1. H_i in a-In-W-O (In:W = 5:1), mean over samples, Fermi level at the conduction band minimum, against ½H<sub>2</sub>: DD-PBE0 (remark: a learned potential made the glass; the activation energy is too high, to judge by measurements on In-Ga-Zn oxides) lowest formation energy plus long-range migration barrier (charge +1) 0.82 eV
2. reaction RhCl(CO)2* → RhCl(CO)* + CO* on Si-terminated MnP-type RhSi(011) (axes b < a < c) precovered with 12.6 H per nm², periodic surface cell of 1.58 square nanometres: harmonic transition-state theory on r2SCAN+rVV10//rev-vdW-DF2 (remark: the same calculation in rev-vdW-DF2 missed its lab check on clean surfaces' barriers; the layer rearranges into a higher form than its reference, and a lower one may exist; it may split as it lands; the barrier may be too high, as the path starts above the reactants' lowest state; the saddle has no imaginary mode on a rigid slab; may be too fast, as any rise to the separated fragments isn't counted) log10 of the forward rate constant in s⁻¹ (200 °C) -3.3, log10 of the forward rate constant in s⁻¹ (300 °C) -0.5, log10 of the forward rate constant in s⁻¹ (400 °C) 1.4
3. gaseous MoO2Cl2(NMe3), name: dichlorodioxo(trimethylamine)molybdenum: binary-encounter-Bethe (BEB) theory on G0W0 levels//ωB97X-D3(BJ) (remark: not checked against measurements) electron-impact ionization rate coefficient (Maxwellian electrons, kT = 2 eV) 4e-16 m³/s, electron-impact ionization rate coefficient (Maxwellian electrons, kT = 3 eV) 3.9e-15 m³/s, electron-impact ionization rate coefficient (Maxwellian electrons, kT = 5 eV) 2.9e-14 m³/s, electron-impact ionization rate coefficient (Maxwellian electrons, kT = 10 eV) 1.6e-13 m³/s
4. interstitial of Fe within the atomic layer of free-standing single-layer InSe: r2SCAN+rVV10 (remark: the same atoms are lower as another defect; not checked against measurements) formation energy when neutral (from bcc Fe) 2.27 eV
5. sublimation 1/4 Ag4(C6H14PSSe)4(s) → AgC6H14PSSe(g) (C6H14PSSe has SMILES CC(C)P(=S)([Se-])C(C)C), type: molecular crystal, space group: P21/c, Z (primitive): 4, model: ordered (actual crystal disordered): r2SCAN+rVV10//rev-vdW-DF2 (remark: the same calculation in rev-vdW-DF2 missed its lab check on differences between like compounds) static sublimation energy (no vibrations) 237.9 kJ/mol, sublimation enthalpy at 298 K (estimated as the static energy minus 2RT) 233.0 kJ/mol
6. CpHf(N(CH<sub>3</sub>)<sub>2</sub>)3 on Hf/N-terminated HfN(100): rev-vdW-DF2 (remark: this method missed its lab check on binding energies; some starts fell apart, so it may be short-lived) harmonic free energy of adsorption at 10 Pa (200 °C) -0.47 eV, harmonic free energy of adsorption at 10 Pa (300 °C) -0.10 eV, harmonic free energy of adsorption at 10 Pa (400 °C) 0.28 eV
7. single adatom of W on the Cu(111) substrate capped with one pseudomorphic Ir layer: r2SCAN+rVV10 (remark: the added element's arrangement is assumed) distance to the nearest Ir atom (at the easiest hop's saddle) 2.35 Å, height above the clean surface's outermost atom (at the easiest hop's saddle) 1.88 Å, Bader charge (at the easiest hop's saddle) 0.96 e, magnitude of its Hirshfeld spin moment (at the easiest hop's saddle) 0.00 μB
8. TiN (Fm-3m), Rh migration by the vacancy mechanism, on N's site, paired with a vacancy of N, rich limits set by the pure elements or spontaneous vacancies, ignoring other compounds: PBEsol on r2SCAN geometries (remark: the same calculation in r2SCAN missed its lab check; diffusion in real samples may be far faster) activation energy of diffusion with equilibrium vacancies (Ti-rich) 3.30 eV, activation energy of diffusion with equilibrium vacancies (N-rich) 5.84 eV
9. amorphous multicomponent oxide with In, Ga and Zn cations in a mole ratio of 1:1:2, Ga atom (bonded to 4 O and 1 H; to 4 O without the defect; 1.72 Å from the defect) at an O vacancy holding one H (charge -1; as H on metal; the missing O was bonded to 1 In, 1 Ga and 2 Zn; nearest metals In at 1.6 Å, Ga at 1.6 Å, Zn at 2.5 Å, Ga at 2.9 Å and Zn at 2.9 Å): HSE06 on r2SCAN geometries (remark: such values missed their lab check; a learned potential made the glass; metals trap two of the electrons, and in HSE06 such forms are almost never as stable as charge +1; the sign means little, as η is near 1) quadrupole coupling C_Q of ⁷¹Ga 15.6 MHz
10. amorphous ternary oxide containing indium and zinc in a mole ratio of 5 to 1, O atom (bonded to 3 In; 3.66 Å from the defect) at an O vacancy holding two H (charge +2; as one H on metal and a hydroxyl; the missing O was bonded to 3 In; nearest metals In at 2.0 Å, In at 2.1 Å, In at 2.3 Å, Zn at 3.4 Å and In at 3.6 Å): r2SCAN (remark: such values missed their lab check; a learned potential made the glass) quadrupole coupling C_Q of ¹⁷O 4.78 MHz, field-gradient asymmetry η 0.56
11. w-aluminum nitride, point defect Co<sub>Al</sub>, charge -1, spin 3/2, about C3v symmetry, nucleus: Al with 4 N at 1.84 to 1.91 Å, 3.06 Å from the atom with the most spin, mean of 3 alike: HSE06 quadrupole coupling eQVzz/h of ²⁷Al -4.73 MHz, field-gradient asymmetry η 0.66, net spin on the atom (in its Voronoi cell) 0.004 electrons, net p spin on the atom (in its PAW sphere) 0.001 electrons, net d spin on the atom (in its PAW sphere) 0.001 electrons
12. the aqueous oxidation of the Si-Si bond of SiH3-SiH3 (a cluster model of silicon) by H2O2, 1 further explicit water, etchant at 1 mol/L, one-step oxidation: ωB97M-V/C-PCM//B3LYP-D4 (remark: this method missed its lab check) Gibbs energy of the reactant complex relative to the separated reactants (25 °C) 31.5 kJ/mol, Gibbs energy of the transition state relative to the separated reactants (2 Si-O bonds form, Si-Si breaks and O-O breaks, 25 °C) 143.9 kJ/mol, Gibbs energy of the product complex relative to the separated reactants (25 °C) -480.1 kJ/mol
13. SiO2 on Si3N4, N atom (bonded to 1 H at 1.01 Å, 1 P at 1.70 Å and 1 Si at 1.73 Å; bonded to the added P; 0.5 Å into the amorphous Si3N4 from the interface) at a Si dangling bond (backed by three N) with P in place of the Si (charge 0; 2.1 Å into the amorphous Si3N4 from the interface) in a stack: PBEsol ΔSCF on HSE06 geometries (remark: atoms' shifts narrowly missed their lab check; one small model of the interface) core-level N 1s binding-energy shift (relative to the mean line inside the amorphous Si3N4 without the defect) 1.03 eV, initial-state part of the N 1s shift (relative to the mean line inside the amorphous Si3N4 without the defect) 0.63 eV, final-state (screening) part of the N 1s shift (relative to the mean line inside the amorphous Si3N4 without the defect) 0.40 eV
14. β-Si3N4(0001) with 6.0 NH2 and 6.0 NH per nm², one impact of a neutral 50 eV Ar atom, incident along the normal, aimed at a point 0.1 Å from the highest Si atom, on a line that passes 0.52 Å from H 0.9 Å above the top and 0.98 Å from N at the top, slab at 0 K, depths below the host's highest atom, negative above it: r2SCAN molecular dynamics (remark: one trajectory, not a mean) gain in potential energy (at 29.3 fs) 18.22 eV, gain in potential energy (at 31.8 fs) 23.57 eV, gain in potential energy (at 60 fs) 29.24 eV, gain in potential energy (at 93.5 fs) 25.19 eV, gain in potential energy (at 124.1 fs) 22.10 eV, gain in potential energy (at 155.5 fs) 20.93 eV
15. HfZrO4 (Pc), F on O's site next to Ga on Hf's site, polar orthorhombic phase, Hf and Zr in alternate (001) planes, charge -1, spin 1/2, on the O site with 2 Hf and 1 Zr at a mean 2.11 Å, about C1 symmetry, nucleus: F with 1 Hf at 2.07 Å and 1 Zr at 2.20 Å, part of the defect, 2.54 Å from the atom with the most spin: HSE06 (remark: this charge is never the stable one; in a test radical the isotropic part was over 25% off the all-electron value) isotropic ¹⁹F hyperfine coupling a 301 MHz, axial ¹⁹F hyperfine coupling b (A∥ = a + 2b) 29.0 MHz
16. aqueous cleavage of the Si-O bond of Si-OH at a bridgehead of the cage Si(OSiH2O)3SiH (a cluster model of SiO2) by water (helped by H3PO4), associative pathway, 3 additional explicit waters, etchant concentration 1 mol/L: ωB97M-V/C-PCM//B3LYP-D4 (remark: this method missed its lab check; the change with temperature is unreliable) log10 of the Eyring rate per bond in s⁻¹ (80 °C, 1 mol/L of etchant) -1.1, log10 of the Eyring rate per bond in s⁻¹ (160 °C, 1 mol/L of etchant) -0.7
17. monoclinic hafnium oxide (P2<sub>1</sub>/c), point defect Ir<sub>Hf</sub>, charge -2, spin 1/2, about C1 symmetry, nucleus: Ir with 4 O at 1.93 to 2.08 Å and 1 Hf at 2.85 Å, part of the defect and with the most spin: PBEsol on HSE06 geometries (remark: transition-metal guests' couplings missed their lab check; this charge is never the stable one; much of the isotropic part may be the PAW potential's error; the PAW potential made test molecules' isotropic parts too large; the orbital term is left out, and may be large; the isotropic part lacks core polarization) isotropic ¹⁹³Ir hyperfine coupling a -22.4 MHz
18. (01-12) InF<sub>3</sub> surface, ligand transfer F* + SiCl3(CH3) → Cl* + SiFCl2(CH3), which hands Cl to a top In atom (originally bonded to 6 F), in-plane supercell area: 1.17 nm2: transition-state theory on RPBE//r2SCAN+rVV10 (remark: r2SCAN+rVV10 missed its lab check on barriers) log10 of the rate of crossing the barrier in s⁻¹ (from the gas at 1 Torr, per free site, 150 °C) -9.5, log10 of the rate of crossing the barrier in s⁻¹ (from the gas at 1 Torr, per free site, 250 °C) -7.5, log10 of the rate of crossing the barrier in s⁻¹ (from the gas at 1 Torr, per free site, 350 °C) -6.1
19. amorphous ternary oxide containing indium and gallium in a mole ratio of 1 to 1, O atom (bonded to 2 In and 1 Ga at 1.85 to 2.13 Å) (the lower in coupling of 2 such), sample 8, generated by quenching, no defect introduced: r2SCAN with semicore states (remark: such values missed their lab check; a learned potential made the glass) quadrupole coupling C_Q of ¹⁷O 4.79 MHz
20. C-type scandium oxide, N<sub>O</sub>-v<sub>Sc</sub> pair, charge-state-specific ground-state geometry: HSE06 (remark: not checked against measurements) slope of the formation energy with tensile biaxial strain in the (001) plane (charge +4, Fermi level at the valence band top, minimum over orientations) -187 meV/%, slope of the formation energy with tensile biaxial strain in the (001) plane (charge +4, Fermi level at the valence band top, maximum over orientations) -121 meV/%, slope of the formation energy with tensile strain under uniaxial stress along [110] (charge +4, Fermi level at the valence band top, minimum over orientations) -135 meV/%, slope of the formation energy with tensile strain under uniaxial stress along [110] (charge +4, Fermi level at the valence band top, maximum over orientations) -7 meV/%
21. a single Al adatom on Al(111) with Cu in a quarter of its top layer: r2SCAN+rVV10 (remark: not checked against measurements; the added element's arrangement is assumed) hopping diffusion barrier in the easiest direction 0.698 eV, barrier for exchange with a surface atom 0.419 eV
22. gaseous ZrCp(NMe2), name: (cyclopentadienyl)(dimethylamido)zirconium: G0W0@ωB97X-D3(BJ)//ωB97X-D3(BJ) (remark: not checked against measurements) binding energy of occupied level 7 (counted from the highest, with levels of like energy grouped) 13.0 eV, binding energy of occupied level 8 (counted from the highest, with levels of like energy grouped) 13.1 eV, binding energy of occupied level 9 (counted from the highest, with levels of like energy grouped) 13.4 eV, binding energy of occupied level 10 (counted from the highest, with levels of like energy grouped) 13.6 eV, binding energy of occupied level 11 (counted from the highest, with levels of like energy grouped) 13.7 eV, binding energy of occupied level 12 (counted from the highest, with levels of like energy grouped) 14.9 eV
23. Al2SbAs (P-4m2), interstitial Fe, an ordered alloy: DD-RSH-CAM (remark: a lower state may be missing; a further charge may be stable; this method missed its lab check) highest stable charge 2 e, lowest stable charge 0.00 e
24. Mo (molybdenum) (Im-3m), randomly distributed Cu_Mo substitutional defects, 6.0 defects per 100 lattice sites: PBEsol root-mean-square displacement of the atoms from their lattice sites 0.04 Å, largest principal strain against the perfect crystal at equal volume (in any cell, uncertain by up to 2 points) 0.1 %